r²SCAN+SOC predicts that Ge3Si10Sn (R3m) has a density of states within about 0.4 eV of the Fermi level of 0.078 states/eV per atom.

r²SCAN+SOC gives V_Nb× in Co5NbRuW (Pmm2) (32-atom cell) a density of states within about 0.4 eV of the Fermi level of 1.056 states/eV per atom.

hybrid DFT (HSE06) gives Hf_Fe× in FeHfMgSc (P4mm) (32-atom cell) a density of states within about 0.4 eV of the Fermi level of 0.581 states/eV per atom.

BLYP predicts that Mo3W (Fm-3m) has a computed gap between filled and empty levels of 0.000 eV.

DFT-PBEsol gives InTi8 (I4/mmm) a lowest optical phonon at the zone centre (negative if imaginary) of 112.4 cm⁻¹.

hybrid DFT (HSE06) predicts that Sn substituting for Cr in KCrO2 (C2/m) (1 in 8) (remark: doubtful: the run may have ended in a false, metastable or unconverged electronic or spin state) has a net spin moment of the cell of 2 μB.

PET-OMat-S (machine-learned potential) gives Ag3CuTe4Ti (I222) a shear modulus (Hill average) of 14.33 GPa, a Young's modulus (Hill average) of 38.32 GPa, a highest zone-centre vibration of the computed cell of 244.4 cm⁻¹, an energy of mixing from Cu4TiTe4 and Ag4TiTe4 in the I-42m structure of -10.46 meV/atom, a Poisson's ratio (Hill average) of 0.337 and a longitudinal speed of sound in a polycrystal of 3.088 km/s.

vdW-DF-C09 gives Zn_Tl in CrF6FeTl2 (I4/mmm) (1 in 6) a net spin moment of the cell of 23 μB and a largest spin moment on one atom of 3.639 μB.

DFT (r2SCAN) gives Ga substituting for Al (next to 8 Ni) in Ni3CuAl4 (Pmmm) (1 in 16) a density of states within about 0.4 eV of the Fermi level of 0.328 states/eV per atom.

HISS gives the Li2S4SiZn(100) surface (I-4) (5.5 Å film) a computed smallest direct gap of 4.431 eV.

OFR2 gives Se_Te× in Sc4Se3Te (Pmmm) (32-atom cell, from the pure elements) (remark: doubtful: it includes the strain energy of another functional's geometry) a formation energy of -1.0 eV.

r²SCAN+D3(BJ) gives a 2D form of BiInTe3 (P21/m) (2 layers) an ionization energy of 5.2 eV.

HISS+SOC gives the (11-20) surface of InAsF6 (R-3) (3.8 Å film) an ionization energy of 8.6 eV.

vdW-DF predicts that the (100) surface of NaOsO3 (Pnma) (10.7 Å film) (remark: doubtful: it includes the strain energy of another functional's geometry) has a surface energy of 1.1 J/m².

optPBE-vdW predicts that the Mg2Pd3Pt(010) surface (Cmmm) (18.2 Å film) (remark: doubtful: it includes the strain energy of another functional's geometry) has a surface energy of 1.4 J/m².

MGGAC predicts that O6RuSnSr2 (C2/m) has a density of states within about 0.4 eV of the Fermi level of 0.289 states/eV per atom, a spin polarisation near the Fermi level of -99.37 % and a largest spin moment on one atom of 1.497 μB.

DFT (r2SCAN) predicts that N substituting for O (3-fold site) in InMn2GaO6 (R3) (1 in 24) has a substitution energy of 3.5 eV.

hybrid DFT (HSE06) gives the C2Hf2N3Zr3(110) surface (I4/mmm) (9.2 Å film) (remark: doubtful: it includes the strain energy of another functional's geometry) a surface energy of 1.6 J/m².

DFT (LDA) predicts that Ca_i× in CaPS3 (R-3) (40-atom cell, from the pure elements) (remark: doubtful: it includes the strain energy of another functional's geometry) has a formation energy of -1.6 eV.

DFT (r2SCAN) predicts that the (11-20) surface of SrMg2Zn2In2 (R-3m) (11.5 Å film) has a work function of 3.8 eV.

SevenNet-0 (machine-learned potential) predicts that Co2Ti3W (P4/mmm) (remark: without LO-TO splitting) has a highest zone-center phonon of 232 cm⁻¹.

HSE12 gives Bi_Sn (site 1 of 3) in Ir5Sn7 (I4mm) (1 in 21) a density of states within about 0.4 eV of the Fermi level of 0.206 states/eV per atom.

MACE-MPA-0 (machine-learned potential) gives Pd_In in zinc-blende indium monoantimonide (1 in 16) a substitution energy of 0.0 eV.

rev-vdW-DF2 predicts that the Hf2PdSi2(100) surface (C2/m) (13.4 Å film) has a density of states within about 0.2 eV of the Fermi level of 0.480 states/eV per atom.